DFT results

## reaction Pt(CO)3(PH3)(g) + e⁻ → Pt(CO)3⁻(g) + PH3⁺(g) + e⁻
r2SCAN-D4//ωB97X-D3(BJ) results
remark: not checked against measurements
thermochemical threshold energy at 0 K: 8.80 eV

## Si, substitutional Zn neighboring an interstitial Cu atom, charge +1, spin 1, about C3v symmetry, nucleus: Si with 4 Si at 2.36 to 2.37 Å, 3.79 Å from the atom with the most spin, mean of 6 alike
r2SCAN on HSE06 geometries results
remark: the ground state is unsure; probably depends on the cell's size; the isotropic part lacks core polarization
isotropic ²⁹Si hyperfine coupling a: -5.97 MHz
axial ²⁹Si hyperfine coupling b (A∥ = a + 2b): -2.03 MHz

## gas-phase dissociative electron attachment e⁻ + tBuNHNH2 → (CH3)3CNNH2⁻ + H, parent molecule: tert-butylhydrazine
CCSD(T)//ωB97X-D3(BJ) results
remark: not checked against measurements
thermochemical threshold energy at 0 K: 3.28 eV

## cleavage of bromine from surface-bound SiH2Br2, with SiH2Br and Br both staying adsorbed, on tetragonal MoSi2(112) terminated by silicon
r2SCAN+rVV10//rev-vdW-DF2 results
remark: the same calculation in rev-vdW-DF2 missed its lab check
activation barrier from the adsorbed reactant: 0.31 eV
energy of the transition state relative to the gas-phase reactant: -0.18 eV

## Si–O bond cleavage in Si(OSiH3)(OH)2-OSiH3 (a cluster model of SiO2) by HF in aqueous solution, with 2 extra explicit water molecules and 1 M etchant, via an associative route
r2SCAN-D4/SMD//B3LYP-D4 results
remark: this method missed its lab check
Gibbs energy barrier at 25 °C (largest rise from the reactants or any minimum reached first): 55.2 kJ/mol
log10 of the Eyring rate per bond in s⁻¹ (25 °C, 1 mol/L of etchant): 3.1

## 2H-MoS2, interstitial P atom, dopant-favourable growth limit, μ_P − μ_P(elemental) = 0 eV
r2SCAN+rVV10 with HSE06 band edges + a hydrogenic model with r2SCAN's band mass results
remark: a lower state may be missing; not checked against measurements
formation energy with Fermi level at valence band top (charge 0): 3.54 eV

## Ge [Fd-3m, no. 227], Cl_i at the 30° Shockley partial, Burgers vector 1/6⟨112⟩, line along ⟨110⟩, glide plane (111), core structure: glide set, with its core atoms paired along the line, one defect per 16.1 Å of line
r2SCAN meta-GGA results
distance from Cl to its nearest atom (in the bulk, charge +1): 2.27 Å
Löwdin charge of Cl (in the bulk, charge +1): -0.06 e

## gas-phase dissociation CH2SiMe3 → SiMe3 + CH2, parent molecule: trimethylsilylmethyl radical
r2SCAN-D4//ωB97X-D3(BJ) results
remark: not checked against measurements
bond dissociation energy at 0 K: 4.14 eV

## gas-phase ion-pair formation e⁻ + PhPO3H2 → C6H6O2P⁺ (SMILES O=[P](O)c1ccccc1) + OH⁻ + e⁻, parent molecule: phenylphosphonic acid
r2SCAN-D4//ωB97X-D3(BJ) results
remark: not checked against measurements
thermochemical threshold energy at 0 K: 10.12 eV

## a free-standing (-101) film of 12 cation layers cut from monoclinic (P21/c) Hf0.5Zr0.5O2, Hf and Zr in alternate planes, bare
LDA on r2SCAN+rVV10 geometries results
remark: not checked against measurements
surface energy (mean of both faces): 1.63 J/m²
energy relative to the bulk monoclinic (P21/c) phase: 296.6 meV per cation
magnitude of the difference between its faces' vacuum levels: 0.01 eV

## TiPdSi [Pnma, no. 62], structure optimized with r2SCAN, axes chosen so that c > a > b
r2SCAN + spin-orbit coupling + Boltzmann transport with a constant relaxation time results
remark: the same calculation in r2SCAN missed its lab check on Hall coefficients for a constant mean free path; a component's sign depends on the scattering that is assumed
ordinary weak-field Hall coefficient at 295 K (negative if electron-like) (field along a): -30.8 ×10⁻¹⁰ m³/C
ordinary weak-field Hall coefficient at 295 K (negative if electron-like) (field along b): 59.5 ×10⁻¹⁰ m³/C
ordinary weak-field Hall coefficient at 295 K (negative if electron-like) (field along c): -12.8 ×10⁻¹⁰ m³/C
ordinary weak-field Hall coefficient at 295 K (negative if electron-like) (averaged over directions): 5.29 ×10⁻¹⁰ m³/C

## clean (0001) surface of ruthenium, surface Ru atom (bonded to 9 Ru, and to C and Hf of the adsorbate; 0.1 Å above the adsorbate-free surface's top heavy atom) beside reacted HfCp2Me2 (split into C11H13Hf (on Ru) and CH3 (on Ru)), θ = 0.99 nm⁻²
PBEsol ΔSCF on r2SCAN+rVV10 geometries results
remark: its lab check passed, but had no case like this; other products may be lower
core-level Ru 3d5/2 binding energy (from the Fermi level, calibrated to one measured line): 279.77 eV
core-level Ru 3d5/2 binding-energy shift (relative to the substrate's own line): -0.22 eV

## CH2OH* → CHOH* + H* on Mo(321)
RPBE//rev-vdW-DF2 results
remark: not checked against measurements
reaction energy (each species adsorbed separately): 0.07 eV

## amorphous In-Ga oxide (In:Ga = 1:1), In atom (bonded to 5 O; to 6 O without the defect; 2.54 Å from the defect) at an O vacancy holding one H (charge +1; as H on metal; the missing O was bonded to 3 In and 1 Ga; nearest metals Ga at 1.9 Å, In at 2.2 Å, In at 2.5 Å, In at 2.8 Å and In at 3.2 Å)
HSE06 on r2SCAN geometries results
remark: such values missed their lab check, which had only other elements; a learned potential made the glass
quadrupole coupling C_Q of ¹¹⁵In: -145 MHz

## Si dangling bond with two Si and one O back bonds near the Si(001)/HfO2 interface, at a depth of 0.6 Å in Si, measured from interface 2 between its lower (001) face and HfO2
HSE06 hybrid DFT results
remark: one site in one model; this method failed its lab check; includes rebonding
vertical level above valence band of Si (charge -1 to 0): 0.41 eV
relaxation energy after the vertical transition (charge -1 to 0): 0.59 eV
mass-weighted displacement ΔQ between the charge states (0/-1): 4.9 amu^½ Å

## zinc-blende SiGe [F-43m, no. 216], Si interstitial, an ordered alloy, charge 0, C1 symmetry, local vibrational mode: the highest of 4
r2SCAN meta-GGA results
isotope shift of the harmonic wavenumber (³⁰Si in place of ²⁸Si at the defect's Si): -7.8 cm-1

## O vacancy with added H near the amorphous HfO2/amorphous InGaZn4O7 interface, 1.0 Å into the a-HfO2 from interface 1
HSE06 hybrid DFT results
remark: one site in one model
net spin moment (charge state +1): 0.00 μB
length of the H atom's shortest bond, to Zn (charge state +1): 1.546 Å
intrinsic atomic orbital (IAO) charge of the H atom (charge state +1): -0.44 e

## an isolated pair of neutral Se and Kr atoms, lowest electronic state found, spin-unrestricted
scalar-relativistic r2SCAN results
expectation value of S² (3.5 Å apart): 2.01

## β-Si3N4(0001) with 6.0 Cl and 6.0 NH per nm², recoil ejection of Cl from the surface, PKA: outermost Cl with 1 Cl–Si bond to the surface, E_PKA = 5.867 eV, direction: outward normal, cell: 1.50 nm², temperature: 0 K, one trajectory
r2SCAN molecular dynamics results
remark: the fragment may still share charge with the slab where its flight was stopped
kinetic energy of the Cl along the normal (at 10.3 fs): 4.82 eV
kinetic energy of the Cl along the normal (at 20.8 fs): 3.53 eV
kinetic energy of the Cl along the normal (at 32.8 fs): 2.51 eV
kinetic energy of the Cl along the normal (at 46.3 fs): 1.81 eV
kinetic energy of the Cl along the normal (at 64.3 fs): 1.43 eV

## CH3C(N)NCHO adsorbed on the Cu (111) facet
RPBE//rev-vdW-DF2 results
remark: the same calculation in rev-vdW-DF2 missed its lab check
formation energy (against CH4(g), NH3(g), H2O(g) and H2(g)): 6.37 eV

## silicon–tantalum neutral-atom pair in isolation, lowest state found, referenced to the free atoms
scalar-relativistic PBE0 results
remark: not checked against measurements
interaction energy (0.6 Å apart): 791.2 eV
interaction energy (0.7 Å apart): 464.6 eV
interaction energy (0.8 Å apart): 289.8 eV

## alpha-quartz SiO2 [P3221], Al on Si's site next to a vacancy of O, in its lowest form at each charge
DD-r2SCAN results
remark: not checked against measurements
lowest principal value of the elastic dipole (positive if it expands the crystal) (charge +1, Fermi level at the valence band top): -4.4 eV
middle principal value of the elastic dipole (positive if it expands the crystal) (charge +1, Fermi level at the valence band top): 2.0 eV
highest principal value of the elastic dipole (positive if it expands the crystal) (charge +1, Fermi level at the valence band top): 6.0 eV

## gas-phase bond cleavage in GaOI⁻ yielding GaI + O⁻
ωB97M-V//ωB97X-D3(BJ) results
remark: not checked against measurements; unsure, as CCSD(T) disagrees
dissociation energy at 0 K: 3.53 eV

## bare tungsten(110), reaction Si2Cl6 → Si2Cl3* + Cl* + Cl* + Cl* (in which further bonds part too), in-plane cell area 1.13 nm², pressure of the gas 10 Pa
transition-state theory on r2SCAN+rVV10 results
remark: this method missed its lab check on sticking probabilities; a lower, reacted state exists
Arrhenius activation energy of the reaction from the adsorbed state (250 °C): 0.12 eV
log10 of the prefactor of the reaction from the adsorbed state in s⁻¹ (250 °C): 12.3
log10 of the rate constant of the reaction from the adsorbed state in s⁻¹ (250 °C): 11.1
log10 of the reaction probability per collision (250 °C): 0.0